Computed values

Task: estimate the DFT (r2SCAN) result for ZnNi$_{2}$Ba [Pmma, no. 51].
Answer: shear elastic modulus 29 GPa and modulus of elasticity in tension 72 GPa

Q: What does r2SCAN+rVV10 give for Bi$_{2}$GeO$_{5}$ [Cmc2$_{1}$, no. 36]?
A: The shear elastic modulus is 47 GPa and the modulus of elasticity in tension is 117 GPa.

Q: What does r2SCAN+rVV10 give for Pb$_{2}$Tl$_{2}$Se$_{3}$ [C2/m, no. 12]?
A: The shear elastic modulus is 14 GPa and the modulus of elasticity in tension is 36 GPa.

Task: estimate the r2SCAN+rVV10 result for cesium zirconate [Cmcm, no. 63].
Answer: shear elastic modulus 22 GPa and modulus of elasticity in tension 57 GPa

Q: What does r2SCAN+U give for CoBa$_{2}$O$_{4}$ [P2$_{1}$/c, no. 14]?
A: The shear elastic modulus is 31 GPa and the modulus of elasticity in tension is 81 GPa.

Q: What does r2SCAN+rVV10 give for Cu2HgSnTe2S2 [C2]?
A: The shear elastic modulus is 22 GPa and the modulus of elasticity in tension is 58 GPa.

Q: What does DFT (r2SCAN) give for sodium zirconate [C2/m, no. 12]?
A: The shear elastic modulus is 59 GPa and the modulus of elasticity in tension is 146 GPa.

Q: What does r2SCAN+rVV10 give for Cu$_{5}$(NH$_{3}$)$_{4}$(CN)$_{6}$ [P2$_{1}$/c, no. 14]?
A: The shear elastic modulus is 8 GPa and the modulus of elasticity in tension is 21 GPa.

Task: estimate the r2SCAN+rVV10 result for SOF2 [P21/c].
Answer: shear elastic modulus 6 GPa and modulus of elasticity in tension 15 GPa

Task: estimate the DFT (r2SCAN) result for Ni [Fm-3m].
Answer: shear elastic modulus 110 GPa and modulus of elasticity in tension 283 GPa
Measurements on it find a shear modulus of 79.3 GPa (cold drawn) and a Young's modulus of 210 GPa (298 K).

Task: estimate the DFT (r2SCAN) result for Ir$_{2}$Ti$_{2}$Ca [I4/mmm, no. 139].
Answer: shear elastic modulus 34 GPa and modulus of elasticity in tension 94 GPa

Task: estimate the DFT (r2SCAN) result for 2H-copper aluminum oxide.
Answer: shear elastic modulus 89 GPa and modulus of elasticity in tension 230 GPa

Task: estimate the DFT (r2SCAN) result for CuCePN [P4/nmm, no. 129].
Answer: shear elastic modulus 52 GPa and modulus of elasticity in tension 131 GPa

Task: estimate the r2SCAN+rVV10 result for K$_{2}$SHI [P2$_{1}$/m, no. 11].
Answer: shear elastic modulus 7 GPa and modulus of elasticity in tension 19 GPa

Q: What does r2SCAN+rVV10 give for Bi2GeTe4 [R3m]?
A: The shear elastic modulus is 21 GPa and the modulus of elasticity in tension is 51 GPa.

Task: estimate the DFT (r2SCAN) result for Ru$_{3}$NiGd$_{2}$ [P6$_{3}$/mmc, no. 194].
Answer: shear elastic modulus 42 GPa and modulus of elasticity in tension 115 GPa